Simulation summary

Within GGA-PBEsol, a (001)-oriented surface of Au$_{2}$Cu$_{3}$ in C2/m, No. 12 (5.6 Å thin film) is found to have an electron work function of 4.73 eV.